At the PW91 level, orthorhombic CdSb (Pmmm) shows a DOS within ~0.2 eV of EF of 0.518 states/eV per atom and an average vF of 11.70 10⁵ m/s.